DFT results

When Hf substituting for Lu in Lu2Si2O7 in C2/m (1 in 6) is calculated with HSE06 (remark: doubtful: it includes the strain energy of another functional's geometry), the substitution energy is 2.83 eV.
We ran HSE06 on the Ga_In defect (site 1 of 3) in AuInBi in P3m1 (1-in-12 replacement) (remark: doubtful: it includes the strain energy of another functional's geometry) and found that its substitution energy is 0.27 eV.